Simulation summary

## Be5Hf (space group P6/mmm, hexagonal)
GGA-PBE results
atomic volume: 10.2 Å³/atom

## Cu2Al3(10-11) surface (space group R-3m, rhombohedral), 7.3 Å thick layer
GGA-PBE results
remark: doubtful
average DOS within approximately ±0.2 eV of the Fermi level: 0.259 states/eV per atom

## TiSn3Si4S16 (space group I-4m2, tetragonal)
PET-MAD-S 1.6+D3(BJ) (machine-learned potential) results
atomic volume: 23.1 Å³/atom

## Pt2Si3(0001) surface (space group P63/mmc, hexagonal), 6.1 Å thick layer
LDA results
electron work function: 4.47 eV

## c-boron arsenide
PET-OMAD-S (machine-learned potential) results
polycrystalline longitudinal sound velocity: 7.276 km s⁻¹
transverse sound velocity v_t of the polycrystalline aggregate: 4.527 km s⁻¹
Debye temperature from elastic constants: 621.8 K
experimental value: Debye temperature 800 K (zincblende)

## In2GaSbAs2 (space group P3m1, trigonal), substitutional zinc impurity at the gallium site (ZnGa), substituted fraction x = 1/4
GGA-PBE results
substitution energy E_sub: 0.53 eV

## CrB-type vanadium monoboride(0 0 1) surface (space group Cmcm, orthorhombic), 7.4 Å thick layer
LDA results
remark: doubtful: it includes the strain energy of another functional's geometry
surface formation energy: 4.41 J/m2

## L12 AlFe3(1 1 1) surface, 10.4 Å thick layer
LDA results
electron work function: 4.91 eV